Sn3Si5C3Ge5 (Pm); hybrid DFT (HSE06); D(E) averaged from about 0.4 eV below to about 0.4 eV above EF: 0.051 states/eV per atom